DFT results

Q: What does r2SCAN give for ordered Hf0.25Zr0.75Re2 in P3m1?
A: The computed bandgap energy is 0.0 eV.

Q: What does HSE06 give for a (1 0 1) slab of intermetallic Zr3Fe2Au in P4/mmm (8.9 Å slab)?
A: The computed bandgap energy is 0.0 eV.

In the lab, PuRh3 (Pm-3m) shows a band gap of 0 eV (AuCu3 type, metallic, no gap).
Task: estimate the LDA (VWN) result for intermetallic PuRh3 in Pm-3m.
Answer: computed bandgap energy 0.0 eV

Task: estimate the r2SCAN+D3(BJ) result for a (11-20) slab of lithium barium copper phosphide LiBa2CuP2 in P-6m2 (6.4 Å slab).
Answer: computed bandgap energy 0.7 eV

Task: estimate the PBEsol result for a (0 1 0) slab of cobalt hafnium germanide Co2Hf3Ge4 in C2/m (6.0 Å slab).
Answer: computed bandgap energy 0.0 eV

Q: What does HSE06 give for a (11-20) slab of intermetallic Mg4Ag3Sn in R-3m (4.7 Å slab)?
A: The computed bandgap energy is 0.0 eV.

Q: What does HISS give for a (10-10) slab of intermetallic Ru5Rh in R32 (5.4 Å slab)?
A: The computed bandgap energy is 0.0 eV.

Task: estimate the SG4 result for a 2D form of Bi5S4SbTe5 in Cm (1L nanosheet).
Answer: computed bandgap energy 1.0 eV

Task: estimate the EV93 result for a (1 0 0) slab of In2STe2 in Imm2 (6.5 Å slab).
Answer: computed bandgap energy 1.8 eV

Q: What does HISS give for a (1 1 0) slab of tungsten ruthenium cobalt silicide WRu3CoSi5 in P4mm (4.1 Å slab)?
A: The computed bandgap energy is 0.0 eV.

Task: estimate the HSE06 result for a (11-20) slab of titanium gold indium carbide Ti4AuInC2 in P-6m2 (7.7 Å slab).
Answer: computed bandgap energy 0.0 eV

Q: What does HISS give for LaPtGe2 in Cmcm?
A: The computed bandgap energy is 0.0 eV.

Task: estimate the r2SCAN result for HfZr5In4 in P4/mmm.
Answer: computed bandgap energy 0.0 eV

Task: estimate the HSE06 result for ordered KSbS0.5TeSe0.5 in P1.
Answer: computed bandgap energy 1.6 eV

Experimentally, bulk IrGe (B13, MnP type, Pnma) has a band gap of 0 eV (a metal, no gap).
Q: What does HSE06 give for a (1 0 0) slab of iridium germanide IrGe in Pnma (11.1 Å slab)?
A: The computed bandgap energy is 0.0 eV.

Task: estimate the PBEsol+DMFT result for the (101) surface of CaMnSb2 in P4/nmm (7.9 Å film) (remark: not the ground state).
Answer: computed bandgap energy 0.0 eV

Q: What does BEEF-vdW give for the scandium zirconium phosphide Sc5ZrP6 in C2/m?
A: The computed bandgap energy is 0.0 eV.

Task: estimate the rVV10 result for a (10-10) thin film of cesium molybdenum telluride CsMo3Te3 (film thickness ~9 Å).
Answer: computed bandgap energy 0.0 eV

Task: estimate the r2SCAN result for a (10-10) thin film of intermetallic CaHgSn (film thickness ~8 Å).
Answer: computed bandgap energy 0.0 eV

Q: What does HSEsol give for a (1 1 0) slab of FMg2N in I4_1/amd (7.4 Å slab)?
A: The computed bandgap energy is 1.7 eV.

Q: What does HSE06 give for a (1 1 0) slab of cesium vanadium chloride CsVCl6 in F-43m (17.7 Å slab)?
A: The computed bandgap energy is 2.0 eV.

Task: estimate the HSE06 result for ordered ZnP0.5SbAs0.5 in Cc (remark: doubtful).
Answer: computed bandgap energy 0.3 eV

Task: estimate the HSE06 result for a (101) thin film of intermetallic Nb5Ga3 (film thickness ~11 Å).
Answer: computed bandgap energy 0.0 eV

Q: What does MS1 give for a (10-10) slab of Ge2Si in P-3m1 (H-capped slab of thickness 13.7 Å)?
A: The computed bandgap energy is 1.3 eV.